First-principles data

BiTeF in P63mc / PBE+D3(BJ) / volume: 26.7 Å³/atom